We ran vdW-DF-C09 on the (1 0 0) face of BiAu$_4$Pd$_4$ (space group I4/mmm) (8.7 Å film) and found that its density of states within about 0.2 eV of the Fermi level is 0.484 states/eV per atom.